Calculated properties

Q: What does PBEsol on HSE06 geometries give for Zr-site Sr (Sr<sub>Zr</sub>) in monoclinic zirconium dioxide (P2<sub>1</sub>/c) (charge -1, spin 1/2, about C1 symmetry, nucleus: Zr with 7 O at 2.05 to 2.26 Å, 6.83 Å from the atom with the most spin) (remark: this charge is never the stable one; the isotropic part lacks core polarization)?
A: The axial hyperfine parameter b of ⁹¹Zr (defined by A∥ = a + 2b) is -0.46 MHz.

Task: estimate the PBEsol on HSE06 geometries result for interstitial Ti in diamond-cubic Ge (Fd-3m) (at the measured lattice, charge +1, spin 3/2, about Td symmetry, nucleus: Ti with 10 Ge at 2.57 to 2.88 Å, part of the defect and with the most spin) (remark: transition-metal guests' couplings missed their lab check; much of the isotropic part may be the PAW potential's error; the orbital term is left out, and may be large).
Answer: ⁴⁷Ti isotropic hyperfine coupling constant 10.5 MHz